First-principles data

silicon substituting for nickel at the Σ5 (310)[001] symmetric tilt grain boundary in fluorite NiSi₂, substituting on the most open Ni site, one antisite atom per 0.92 nm²
functional: r²SCAN
remark: not checked against measurements
bulk-to-segregation-site energy difference for the solute, substitutional in bulk NiSi₂ as reference (negative = exothermic segregation): -0.91 eV

S substituting for Si at the coincidence interface of Si-terminated NiSi2(111) with Ti-terminated TiN(111), 0.88 nm² of interface per solute atom, surface cell ratio 7:12, relative rotation 10.9°, residual TiN strain -2.8% / -2.8%
functional: GGA-PBEsol
remark: not checked against measurements; an idealized interface, with no sites tried inside the TiN
minimum segregation energy over all sites, relative to a substitutional site in bulk NiSi₂ (negative if bound): -1.31 eV